Simulation summary

1. tetragonal Ga₅HfMn₂ (space group I4/mmm), FM: PBEsol ΔEf -0.30 eV atom⁻¹
2. Mg2Cr2O7 (space group C2/m), spins up-up-down: GAM magnetic moment per atom 0.06 Bohr magnetons per atom
3. orthorhombic Ag₂AlCu₄ (space group Imm2): PET-OMAD-S (machine-learned potential) bulk elastic modulus 130 GPa
4. tetragonal AgAlGeSe₄ (space group I4̄): HSE06 average volume per atom 25.6 Å3/atom